Q: What does hybrid DFT (HSE06) give for 2% biaxially compressed free-standing ML 2H-WSe2 containing one Nb_W defect (remark: depends on the cell's size; not checked against measurements)?
A: The formation energy when neutral (from bcc Nb and bcc W) is -0.73 eV.